DFT results

LAK on r²SCAN geometries gives F-43m 3C-SiC with Sn impurities filling 3.12% of the C sites (N_Sn = 1.5×10²¹ cm⁻³) (periodic dopants in the neutral charge state, lattice vectors of the r2SCAN-relaxed undoped host, spin-orbit effects omitted) (remark: not checked against measurements; the valence band edge is ill-defined) a calculated mean energy of the Sn p level in the gap (above the valence band edge) of 0.79 eV, a calculated bottom of the Sn p level in the gap (above the valence band edge) of 0.43 eV, a calculated top of the Sn p level in the gap (above the valence band edge) of 1.07 eV, a degree of filling of the tin p level in the forbidden gap of 100 % and a share on Sn of the Sn p level in the gap of 34 %.